Calculated properties

* monoclinic HfO2, Ca(Hf) center, spin-polarized, total moment 1 μB at charge state -1 and 0 μB at charge state -2: HISS + one-dimensional multiphonon theory with HSE06 coupling (remark: one charge is never the lowest (negative U); the host also self-traps holes; from an extrapolated curve; near or past the s-wave limit, so it only shows fast capture; such values missed their lab check badly, and real capture can be far faster) direct multiphonon-emission cross section for valence-band hole capture at room temperature, q = -2 3.5e-12 cm²
* CuAu-I ordered In0.5Ga0.5As (P-4m2, #115), V(Ga) center, spin-polarized, total moment 1 μB at charge state -2 and 0 μB at charge state -3: DD-r2SCAN + one-dimensional multiphonon theory with HSE06 coupling (remark: depends on where the coupling is taken; such values missed their lab check badly, and real capture can be far faster) direct NMP electron capture cross section, 300 K, charge state -2 2.8e-18 cm²
* alpha-Al2O3 (R-3c, #167), C(i) center, spin-polarized, total moment 1 μB at charge state +3 and 0 μB at charge state +2: HSE06 + one-dimensional multiphonon theory (remark: the same atoms are lower as another defect; the repulsion is overstated; such values missed their lab check badly, and real capture can be far faster) direct multiphonon-emission cross section for valence-band hole capture at room temperature, q = +2 7.5e-20 cm², direct multiphonon-emission cross section for valence-band hole capture at 150 K, q = +2 2.1e-21 cm², direct multiphonon-emission cross section for valence-band hole capture at 450 K, q = +2 3.7e-19 cm², hole capture coefficient Cp at room temperature by direct multiphonon capture, initial charge state +2 6e-13 cm³/s, Ea(σp) near 300 K, q = +2 before capture 0.11 eV
* 4H-SiC, Be(C) center, quasi-cubic C site, spin moment 3 μB in charge state +1 and 2 μB in charge state 0: HSE06 + one-dimensional multiphonon theory (remark: one charge is never the lowest (negative U); the same atoms are lower as another defect; the spin is unsure; from an extrapolated curve; other routes probably dominate; such values missed their lab check badly, and real capture can be far faster) direct NMP electron capture cross section, 300 K, charge state +1 2e-23 cm², direct NMP electron capture cross section, 150 K, charge state +1 1.1e-23 cm², direct NMP electron capture cross section, 450 K, charge state +1 7.4e-23 cm², electron trapping coefficient at room temperature via direct multiphonon emission, trap charge state +1 prior to capture 3.9e-16 cm³/s, Eσ for electron capture near 300 K, initial charge state q = +1 0.06 eV
* β-Si3N4, Sb(N) center, N site surrounded by 3 Si atoms averaging 1.74 Å away, m_tot(q = +1) = 1 μB, m_tot(q = 0) = 0 μB: DD-r2SCAN + one-dimensional multiphonon theory with HSE06 coupling (remark: it has rearranged away from the named sites; one charge is never the lowest (negative U); from an extrapolated curve; other routes probably dominate; such values missed their lab check badly, and real capture can be far faster) direct multiphonon-emission cross section for valence-band hole capture at room temperature, q = 0 3.7e-21 cm²
* Si, Re(Si) center, spin-polarized, total moment 1 μB at charge state 0 and 0 μB at charge state -1: HISS + one-dimensional multiphonon theory with HSE06 coupling (remark: other routes probably dominate; such values missed their lab check badly, and real capture can be far faster) direct NMP electron capture cross section, 300 K, charge state 0 3.5e-24 cm²
* wurtzite ZnO (P63mc), interstitial N, net spin 0 μB at charge +3 and 1 μB at charge +2: HSE06 + one-dimensional multiphonon theory (remark: the same atoms are lower as another defect; one charge is never the lowest (negative U); the carrier changes its orbital on the way; from an extrapolated curve; other routes probably dominate; such values missed their lab check badly, and real capture can be far faster) direct NMP electron capture cross section, 300 K, charge state +3 1.1e-16 cm², direct NMP electron capture cross section, 150 K, charge state +3 2e-16 cm², direct NMP electron capture cross section, 450 K, charge state +3 7.2e-17 cm², electron trapping coefficient at room temperature via direct multiphonon emission, trap charge state +3 prior to capture 2.6e-09 cm³/s, Eσ for electron capture near 300 K, initial charge state q = +3 -0.02 eV
* cubic In2O3, O(i) center, spin-polarized, total moment 1 μB at charge state -1 and 0 μB at charge state -2: DD-r2SCAN + one-dimensional multiphonon theory with HSE06 coupling (remark: one charge is never the lowest (negative U); such values missed their lab check badly, and real capture can be far faster) direct NMP electron capture cross section, 300 K, charge state -1 3.6e-18 cm²
* beta-Ga2O3 (C2/m, #12), Cu(Ga) center, Ga site surrounded by 6 O atoms averaging 2.00 Å away, m_tot(q = 0) = 2 μB, m_tot(q = -1) = 1 μB: r2SCAN + one-dimensional multiphonon theory with HSE06 coupling (remark: from an extrapolated curve; depends on where the coupling is taken; such values missed their lab check badly, and real capture can be far faster) direct NMP electron capture cross section, 300 K, charge state 0 1.3e-16 cm²
* alpha-quartz SiO2, Cr(Si) center, spin-polarized, total moment 2 μB at charge state 0 and 3 μB at charge state -1: r2SCAN + one-dimensional multiphonon theory with HSE06 coupling (remark: from an extrapolated curve; other routes probably dominate; depends on where the coupling is taken; such values missed their lab check badly, and real capture can be far faster) direct NMP electron capture cross section, 300 K, charge state 0 9.6e-21 cm²
* indium gallium zinc oxide InGaZnO4 (P2/m, #10), Zn(Ga) center, cation-ordered structure, total magnetic moment 1 μB for q = 0 and 0 μB for q = -1: r2SCAN + one-dimensional multiphonon theory with HSE06 coupling (remark: other routes probably dominate; such values missed their lab check badly, and real capture can be far faster) direct NMP electron capture cross section, 300 K, charge state 0 2.9e-22 cm²
* ordered Hf0.5Zr0.5O2 (Pc, #7), W(Hf) center, spin-polarized, total moment 1 μB at charge state +1 and 2 μB at charge state 0: r2SCAN + one-dimensional multiphonon theory with HSE06 coupling (remark: other routes probably dominate; such values missed their lab check badly, and real capture can be far faster) direct NMP electron capture cross section, 300 K, charge state +1 2.1e-17 cm²
* wurtzite GaN (P63mc), interstitial Mo, net spin 0 μB at charge +4 and 1 μB at charge +3, in a metastable form at charge +3: HSE06 + one-dimensional multiphonon theory (remark: the repulsion is overstated; such values missed their lab check badly, and real capture can be far faster) direct multiphonon-emission cross section for valence-band hole capture at room temperature, q = +3 1.7e-21 cm², direct multiphonon-emission cross section for valence-band hole capture at 150 K, q = +3 3.1e-23 cm², direct multiphonon-emission cross section for valence-band hole capture at 450 K, q = +3 1e-20 cm², hole capture coefficient Cp at room temperature by direct multiphonon capture, initial charge state +3 1.7e-14 cm³/s, Ea(σp) near 300 K, q = +3 before capture 0.13 eV
* monoclinic ZrO2, Re(Zr) center, μ_tot(q = -1) = 2 μB, μ_tot(q = -2) = 1 μB, q = -1 in a metastable atomic configuration: HSE06 + one-dimensional multiphonon theory (remark: one charge is never the lowest (negative U); the spin is unsure; such values missed their lab check badly, and real capture can be far faster) direct NMP electron capture cross section, 300 K, charge state -1 1.3e-16 cm², direct NMP electron capture cross section, 150 K, charge state -1 2.6e-17 cm², direct NMP electron capture cross section, 450 K, charge state -1 2.8e-16 cm², electron trapping coefficient at room temperature via direct multiphonon emission, trap charge state -1 prior to capture 8.9e-10 cm³/s, Eσ for electron capture near 300 K, initial charge state q = -1 0.05 eV
* rutile TiO2, Ag(Ti) center, μ_tot(q = -1) = 0 μB, μ_tot(q = -2) = 1 μB, q = -2 in a metastable atomic configuration: HISS + one-dimensional multiphonon theory with HSE06 coupling (remark: the spin is unsure; a lower electronic state was found; depends on the cell's size; the host also self-traps holes; other routes probably dominate; such values missed their lab check badly, and real capture can be far faster) direct multiphonon-emission cross section for valence-band hole capture at room temperature, q = -2 1.1e-17 cm²